Computed values

Sn2NiF6, Cr at the Ni position (CrNi) in a sheet, sublattice concentration 1/4 by r2SCAN → total magnetization of the cell 8 μB, maximum site-projected spin moment 2.558 μB